Q: What does PBE0-D3(BJ)//ωB97X-D3(BJ) give for the gas-phase oxidative addition CoCp(CO) + H2O → CoHCp(OH)(CO) (remark: the same calculation in ωB97M-V missed its lab check on activation energies)?
A: The activation enthalpy at 298 K (from separated reactants, singlet path) is 111.4 kJ/mol.